{"compound": "MgO", "system": "(V_O + N_O) complex, charge +2, spin 1/2, about C2 symmetry, nucleus: Mg with 5 O at 2.08 to 2.13 Å and 1 N at 2.22 Å, 2.22 Å from the atom with the most spin, mean of 2 alike", "method": "r²SCAN on HSE06 geometries", "remark": "the isotropic part lacks core polarization", "²⁵Mg Fermi contact term a_iso [MHz]": 2.51, "axial component b of the ²⁵Mg hyperfine tensor (A_∥ = A_iso + 2b) [MHz]": -0.14}